Calculated properties

When SSeTe2Zn4 in #121 is calculated with r²SCAN, the lowest optical-branch frequency at the BZ center (negative for an imaginary mode) is 66.48 cm^-1, the lattice thermal conductivity at 300 K, averaged over x, y and z is 10.85 W/(m·K), the basal-plane (⊥ c) lattice thermal conductivity at T = 300 K is 11.18 W/(m·K) and the mean phonon thermal conductivity κph at 300 K, excluding phonon-isotope scattering is 11.29 W/(m·K).
When Hg2MgPbTe4 in #82 is calculated with r²SCAN (remark: without LO-TO splitting), the highest Γ-point phonon frequency is 228 cm^-1.
When Ga6Se5S in P3m1 is calculated with r²SCAN+D3(BJ), the directionally averaged hole effective mass (harmonic mean) is 0.348 m0.
We ran HSE on AsZr2 in #139 (-1% uniaxial strain along [001]) and found that its cell volume per atom is 19.4 A^3/atom.